{"formula": "quartz (silicon dioxide)", "sg": "P3₂21, #154", "case": "Al_Si-Cuᵢ associate, charge +1, spin 1/2, about C1 symmetry, nucleus: Si with 4 O at 1.59 to 1.64 Å, 2.8 Å from the atom with the most spin", "xc": "PBEsol on HSE06 geometries", "remark": "the isotropic part lacks core polarization", "isotropic HFCC of ²⁹Si [MHz]": 4.26, "anisotropic ²⁹Si hyperfine constant b (A∥ = a + 2b) [MHz]": 0.62}
{"formula": "freestanding (001)-oriented film of GeO₂ in the α-PbO₂ structure (Pbcn, 5 cation layers thick)", "case": "indices based on a 4.3 × 5.3 × 4.8 Å unit cell, bare surfaces", "xc": "one-shot HSE06 on r2SCAN+rVV10 orbitals and geometries", "remark": "not checked against measurements", "surface energy σ (mean of both faces) [J m⁻²]": 1.20, "E − E_bulk(rutile, P42/mnm) [meV per cation]": 458.0, "E_bulk(parent crystal) − E_bulk(rutile, P42/mnm) [meV per cation]": 115}
{"formula": "hydroxylated α-Al2O3(0001), with 15.3 bridging OH per nm²", "case": "surface O atom (bonded to H and 2 Al, and to Ga of the adsorbate; donating an H bond to O; 0.2 Å above the adsorbate-free surface's top heavy atom) beside the adsorbed product of the step O-H* + GaEt3 → O-GaEt2* + C2H6, coverage 0.73 per nm²", "xc": "r2SCAN+rVV10", "remark": "the product may have lower forms", "d_O-H [angstrom]": 0.97, "shortest O–Al bond length [angstrom]": 1.89, "longest O–Al bond length [angstrom]": 2.07, "O–Ga(ads) bond length [angstrom]": 2.11, "H···A contact length of the donated hydrogen bond (A = O) [angstrom]": 1.95}
{"formula": "bromine–barium neutral-atom pair in isolation", "case": "lowest-energy spin-unrestricted solution found", "xc": "scalar-relativistic LDA", "remark": "unlike r2SCAN's", "twice the total spin projection (2S_z) at 1.4 Å": 1}
{"formula": "amorphous In-Ga-Zn-O (In:Ga:Zn = 1:4:1)", "case": "In atom (neighbours O at 2.08, 2.10, 2.13, 2.15 and 2.26 Å; nearest metal Ga at 3.10 Å; 6.3 Å from the defect) at an O vacancy holding one H (charge 0; as H on metal; the missing O was bonded to 3 Ga; nearest metals Ga at 1.8 Å, Ga at 2.0 Å, Ga at 2.3 Å, In at 2.9 Å and Zn at 3.1 Å)", "xc": "HSE06 on r2SCAN geometries", "remark": "a learned potential made the glass; the structure isn't a minimum in HSE06; this form is never the stable one in HSE06", "s-orbital spin population in the atom's PAW sphere [electrons]": 0.002, "p-projected spin density integrated over the atomic PAW sphere [electrons]": 0.001, "spin-up minus spin-down d occupation in the atom's PAW sphere [electrons]": 0.000}
{"formula": "gaseous BCl2(NH3)", "case": "name: amminedichloroboron", "xc": "ωB97X-D3(BJ)", "Hirshfeld partial charge on boron [e]": -0.05, "charge on each chlorine atom by Hirshfeld partitioning [e]": -0.18, "stockholder (Hirshfeld) charge on the ammine group [e]": 0.41, "Hirshfeld ρ_s(B)": 0.67, "unpaired spin population on each chlorine from Hirshfeld analysis": 0.11, "Hirshfeld spin on the ammonia ligand": 0.11}
{"formula": "solid phase of Ni(C₅H₅)₂", "case": "molecular crystal in P21/c with Z = 2 in the primitive cell, ordered approximant of a disordered structure", "xc": "PBE0-D4//rev-vdW-DF2", "remark": "the same calculation in rev-vdW-DF2 missed its lab check on differences between like compounds; melting and decomposition are ignored; this method overstates metal-organics' vapor pressures, on average over tenfold", "common logarithm of the equilibrium vapor pressure in Pa at 0 °C": 1.3, "common logarithm of the equilibrium vapor pressure in Pa at 25 °C": 2.4, "common logarithm of the equilibrium vapor pressure in Pa at 50 °C": 3.3, "common logarithm of the equilibrium vapor pressure in Pa at 100 °C": 4.8, "temperature at which the vapour pressure of the solid reaches 1 Torr [K]": 293}
{"formula": "clean (0001) surface of ruthenium", "case": "Cl atom (in Cl3MoO; bonded to Mo, and to Ru of the surface) of the adsorbed product of the step MoOCl4 → MoOCl3* + Cl*, coverage = 0.99/nm2", "xc": "PBEsol ΔSCF on r2SCAN+rVV10 geometries", "remark": "its lab check passed, but had no case like this; the product may have lower forms", "Cl 2p3/2 binding energy (referenced to the Fermi level, calibrated to one measured line) [eV]": 199.00}
{"formula": "amorphous ternary oxide containing gallium and zinc in a mole ratio of 5 to 1", "case": "Ga atom (bonded to 4 O; 3.43 Å from the defect) at an O vacancy holding one H (charge +1; as H on metal; the missing O was bonded to 3 Ga; nearest metals Ga at 1.8 Å, Ga at 2.2 Å, Ga at 2.4 Å, Ga at 3.3 Å and Ga at 3.5 Å)", "xc": "LAK on r2SCAN geometries", "remark": "such values missed their lab check; a learned potential made the glass", "C_Q(⁷¹Ga) [MHz]": 21.1}
{"formula": "clean Si(001)-2×1, calculated in a cell of four dimers", "case": "reaction PH3(g) → PH2* + H* (dissociative adsorption) at the two atoms of one dimer (bare Si and bare Si), 1.18 nm² slab cell", "xc": "transition-state theory on rev-vdW-DF2//r2SCAN+rVV10", "remark": "r2SCAN+rVV10 missed its lab check on barriers", "log₁₀ of the rate of crossing the barrier from the gas, per free site, in s⁻¹, at p = 1 Torr and T = 600 °C": 4.6, "log₁₀ of the rate of crossing the barrier from the gas, per free site, in s⁻¹, at p = 1 Torr and T = 800 °C": 4.3, "log₁₀ of the rate of crossing the barrier from the gas, per free site, in s⁻¹, at p = 1 Torr and T = 1000 °C": 4.1, "log10(k/s⁻¹) from the adsorbed state at 400 °C": 8.0, "log10(k/s⁻¹) from the adsorbed state at 600 °C": 9.0, "log10(k/s⁻¹) from the adsorbed state at 800 °C": 9.7}
{"formula": "substrate-free Hf₀.₅Zr₀.₅O₂ film 6 cation layers thick, cut parallel to the (001) plane of the tetragonal P42/nmc crystal", "case": "hkl for a 3.6 × 3.6 × 5.2 Å cell, Hf/Zr planes alternating, 1 × (O → 2 Cl) per face per 26 Å²", "xc": "r2SCAN+rVV10", "remark": "not checked against measurements; the film left that phase as it relaxed, and what it became depends on the search", "avg. bond length of surface Cl (bound to 1 cation) [angstrom]": 2.39, "mean net atomic charge from Bader analysis for surface chlorine bound to 1 cation [e]": -0.63, "mean cation–Cl bond length for 2-coordinate Cl at the surface [angstrom]": 2.61, "average Bader charge of 2-fold coordinated surface Cl [e]": -0.66, "mean cation–O bond length for 3-coordinate O at the surface [angstrom]": 2.12, "average Bader charge of 3-fold coordinated surface O [e]": -1.27}
{"formula": "adsorbate-free Rh(111)", "case": "reaction AlHMe2 → AlMe2* + H* (dissociative adsorption), 0.99 nm² slab cell", "xc": "RPBE//r2SCAN+rVV10", "remark": "r2SCAN+rVV10 missed its lab check on barriers; a higher saddle may lie on the way; its electronic state is in doubt; r2SCAN+rVV10's magnetism here may be an artefact; the saddle covers only a later part of the step", "activation barrier from the start of the path [eV]": 0.04, "transition-state energy relative to the separated reactants [eV]": -1.93}
{"formula": "low-density amorphous structure of InGaZnO₄ at 5.53 grams per cubic centimetre", "case": "In atom (bonded to 6 O; 3.09 Å from the defect) at interstitial H (charge -1; as a hydroxyl; nearest metals Zn at 2.6 Å, In at 2.8 Å, Ga at 2.9 Å, Ga at 2.9 Å and In at 3.1 Å)", "xc": "LAK on r2SCAN geometries", "remark": "such values missed their lab check, which had only other elements; a learned potential made the glass; it may ionize in a larger cell; metals trap two of the electrons, and in HSE06 such forms are almost never as stable as charge +1", "indium-115 quadrupolar coupling C_Q [MHz]": -147}
{"formula": "the gas-phase ion-pair formation e⁻ + HfPhCl3 → HfCl3⁺ + Ph⁻ + e⁻", "xc": "PBE0-D3(BJ)//ωB97X-D3(BJ)", "remark": "not checked against measurements", "E_th (thermochemical, 0 K) [eV]": 10.59}
{"formula": "gaseous Mg(tBu)Cl", "case": "name: (tert-butyl)chloromagnesium", "xc": "ωB97M-V//ωB97X-D3(BJ)", "remark": "not checked against measurements", "vertical ionization energy [eV]": 8.45, "IP_ad [eV]": 7.68, "vertical electron affinity [eV]": 0.01, "adiabatic electron affinity [eV]": 0.60, "vertical photodetachment energy of the anion [eV]": 1.15}
{"formula": "the aqueous conversion of [Ru(OH)5(H2O)]⁻ (octahedral, triplet) to [Ru(OH)5]⁻ (trigonal bipyramidal, singlet)", "case": "balanced by liquid water", "xc": "r2SCAN-D4/SMD//B3LYP-D4 with no outer waters", "remark": "not checked against measurements", "standard Gibbs free energy change at 25 °C [kJ/mol]": 32.0}